First-principles data

Formula	Space group	System	Theory	Formation enthalpy [eV]
Sc$_{4}$Pt$_{2}$PdAg	R$\bar{3}$m, rhombohedral	neutral Pt-on-Sc antisite defect (Pt$_{Sc}$) (14-fold site), 32-atom cell, from the pure elements	PET-OMat-S (machine-learned potential)	0.3
Ag$_{2}$SnSiTe$_{4}$	Fmm2, orthorhombic	neutral Ag-on-Sn antisite defect (Ag$_{Sn}$), 32-atom cell, from the pure elements	r²SCAN	0.3